Computed values

r2SCAN, harmonic run on hexagonal scandium chromium carbide (ScCrC2) (P63/mmc, #194) finished: lowest zone-center optical phonon frequency from r2SCAN (imaginary modes shown as negative) = 172 cm⁻¹, r2SCAN maximum zone-center phonon frequency without the nonanalytic correction = 871 cm⁻¹, min. cell-doubling phonon freq. (r2SCAN, imaginary as negative) = 103 cm⁻¹, largest-magnitude imaginary frequency in the r2SCAN phonon spectrum (shown as negative, 0 if none) = 0 cm⁻¹, highest lattice vibrational frequency from the r2SCAN meta-GGA = 871 cm⁻¹, mode-averaged phonon frequency ω_avg from the r2SCAN meta-GGA = 418 cm⁻¹
r2SCAN, harmonic run on orthorhombic AgInS2 finished: lowest zone-center optical phonon frequency from r2SCAN (imaginary modes shown as negative) = 32 cm⁻¹, r2SCAN maximum zone-center phonon frequency without the nonanalytic correction = 329 cm⁻¹, min. cell-doubling phonon freq. (r2SCAN, imaginary as negative) = 29 cm⁻¹, largest-magnitude imaginary frequency in the r2SCAN phonon spectrum (shown as negative, 0 if none) = 0 cm⁻¹, highest lattice vibrational frequency from the r2SCAN meta-GGA = 344 cm⁻¹, mode-averaged phonon frequency ω_avg from the r2SCAN meta-GGA = 171 cm⁻¹
r2SCAN, harmonic run on BaAg6Ga2 (P4/mmm) finished: lowest zone-center optical phonon frequency from r2SCAN (imaginary modes shown as negative) = -22 cm⁻¹, r2SCAN maximum zone-center phonon frequency without the nonanalytic correction = 173 cm⁻¹, min. cell-doubling phonon freq. (r2SCAN, imaginary as negative) = -32 cm⁻¹, largest-magnitude imaginary frequency in the r2SCAN phonon spectrum (shown as negative, 0 if none) = -32 cm⁻¹, highest lattice vibrational frequency from the r2SCAN meta-GGA = 189 cm⁻¹
r2SCAN, harmonic run on trigonal calcium copper manganese sulfide (Ca7Cu16MnS16) (P-3m1, #164), element: Mn finished: lowest zone-center optical phonon frequency from r2SCAN (imaginary modes shown as negative) = 43 cm⁻¹, r2SCAN maximum zone-center phonon frequency without the nonanalytic correction = 349 cm⁻¹, min. cell-doubling phonon freq. (r2SCAN, imaginary as negative) = 29 cm⁻¹, largest-magnitude imaginary frequency in the r2SCAN phonon spectrum (shown as negative, 0 if none) = 0 cm⁻¹, highest lattice vibrational frequency from the r2SCAN meta-GGA = 352 cm⁻¹, mode-averaged phonon frequency ω_avg from the r2SCAN meta-GGA = 173 cm⁻¹